{"compound": "2H-SnS2", "space_group": "P-3m1", "system": "+2% biaxial strain in the (0001) plane", "method": "PBEsol+D3", "volume [Å³ per atom]": 22.0}
{"compound": "YSc3InN5", "space_group": "Imm2", "method": "GGA-PBEsol", "volume [Å³ per atom]": 12.1}
{"compound": "FePd₃", "space_group": "#123", "method": "vdW-DF2", "remark": "not the ground state", "net moment [μB per atom]": 0.97, "experiment": "FePd3 (Cu3Au type, Pm-3m): saturation moment per atom 1.06 μB (300 K)"}
{"compound": "rock-salt CNb", "method": "LDA (VWN)", "density of states within about 0.2 eV of the Fermi level [states/eV per atom]": 0.372, "mean Fermi velocity [10⁵ m/s]": 7.993}
{"compound": "FFeO", "space_group": "#31", "system": "biaxial ε_∥ = -2.4%, (001) plane", "method": "LDA", "largest spin moment on one atom [μB]": 3.775, "experiment": "unstrained FFeO (tetragonal, P42/mnm): ordered moment 4.8 μB (for Fe, neutron diffraction)"}
{"compound": "Cl₃CsTi", "space_group": "#194", "system": "biaxial ε_∥ = -1%, (0001) plane", "method": "GGA-PBE", "remark": "doubtful: the k-mesh, or the interpolation on it, may be too coarse", "largest spin moment on one atom [μB]": 0.895}
{"compound": "CuPt-ordered AlAs₂Ga", "system": "at a pressure of 1.5 GPa", "method": "GGA-PBEsol", "lowest optical phonon at the zone centre (negative if imaginary) [cm⁻¹]": 60.71}
{"compound": "hexagonal CdS", "system": "at a pressure of 2 GPa", "method": "GGA-PBE", "lowest optical phonon at the zone centre (negative if imaginary) [cm⁻¹]": 40.00}
{"compound": "AlCoNiPt", "space_group": "#47", "system": "+2% strain along [001], no Poisson relaxation", "method": "PET-OMat-S (machine-learned potential)", "energy relative to the unstrained cell [meV/atom]": 3.515, "uniaxial stress, positive in tension [GPa]": 4.336}
{"compound": "Cl₃Cr", "system": "ultrathin sheet, both in-plane lattice constants changed by +2%", "method": "GGA-PBEsol", "mean distance to the nearest neighbour [Å]": 2.336, "height between the outermost atoms [Å]": 2.609, "shortest distance from Cr to its first shell of neighbours [Å]": 2.336, "longest distance from Cr to its first shell of neighbours [Å]": 2.336}
{"compound": "HgS₂Zn", "space_group": "#156", "system": "+3% strain along [112̄0], no Poisson relaxation", "method": "GGA-PBEsol", "energy relative to the unstrained cell [meV/atom]": 5.182, "uniaxial stress, positive in tension [GPa]": 2.588}
{"compound": "InN₂Sc", "space_group": "#123", "method": "GGA-PBE", "remark": "without LO-TO splitting", "top optical phonon [cm⁻¹]": 496}
{"compound": "AlGaMgO₄", "space_group": "#160", "method": "SevenNet-0 (machine-learned potential)", "volume [Å³ per atom]": 10.5}
{"compound": "GaInN₄Sc₂", "space_group": "#111", "method": "GGA-PBE", "lowest optical phonon at the zone centre (negative if imaginary) [cm⁻¹]": 136.6}
{"compound": "BaSi", "space_group": "#63", "system": "same cell size and shape as BaGe", "method": "GGA-PBEsol", "mean distance to the nearest neighbour [Å]": 2.978, "mean distance from the Si site to its 2 nearest neighbours [Å]": 2.530}
{"compound": "AlGaO₄Zn", "space_group": "#160", "method": "PBE+D3(BJ)", "mean electron mass [electron masses]": 0.25}